First-principles data

We ran DFT-r2SCAN on the (11-20) surface of CoPt2Ni3 in P3m1 (3.9 Å film) and found that its surface energy per unit area is 2.16 J/m^2.
We ran DFT-HSE06 on chlorine at the oxygen position (site 6 of 8) in Hf2WTiO8 in Pm (substitution level 1/16) (remark: doubtful: it includes the strain energy of another functional's geometry) and found that its energy of substitution is 3.38 eV.
When neutral antisite beryllium on the zinc sublattice in Be2ZnTe3 in Cc (36-atom supercell, elemental reference states) is calculated with mBEEF (remark: doubtful: it includes the strain energy of another functional's geometry), the E_form is 0.14 eV.
We ran r2SCAN+rVV10 on Be substituting for N in Ag3NO3Se in R3c (1 in 4) and found that its energy of substitution is 0.64 eV.